Q: What does r2SCAN meta-GGA give for Al5Co2Ta (space group I4/mmm, #139)?
A: The current spin polarization (I_maj − I_min)/(I_maj + I_min) is 0.00 %, the min. plasma freq. over all directions is 1.74 eV, the intraband plasma frequency maximised over crystal directions is 2.00 eV, the ρλ is 57.3 10⁻¹⁶ Ω m², the product of bulk resistivity and mean free path along the most favourable axis is 44.5 10⁻¹⁶ Ω m² and the resistivity times electron mean free path along the axis where the product is largest is 66.9 10⁻¹⁶ Ω m².

Task: estimate the r2SCAN+rVV10 result for SnGa2MgN4 (space group Pmn2_1, #31).
Answer: calculated minimum vertical gap between the valence and conduction bands 1.80 eV